Computed values

quartz-type GeO<sub>2</sub>, B replacing Ge (B<sub>Ge</sub>), charge +1, spin 1, about C1 symmetry, nucleus: Ge with 4 O at 1.73 to 1.81 Å, 3.35 Å from the atom with the most spin | HSE06 (remark: a lower, rearranged state exists; the isotropic part lacks core polarization) | principal ⁷³Ge hyperfine value (smallest in size) 5.13 MHz | principal ⁷³Ge hyperfine value (middle in size) 5.25 MHz | principal ⁷³Ge hyperfine value (largest in size) 5.34 MHz
α-quartz SiO2 in P3221, C on Si's site next to Ge on Si's site, charge -1, spin 1/2, about C1 symmetry, nucleus: Ge with 4 O at 1.80 to 2.00 Å, part of the defect and with the most spin | HSE06 (remark: this charge is never the stable one; the isotropic part lacks core polarization) | principal ⁷³Ge hyperfine value (smallest in size) -870 MHz | principal ⁷³Ge hyperfine value (middle in size) -874 MHz | principal ⁷³Ge hyperfine value (largest in size) -908 MHz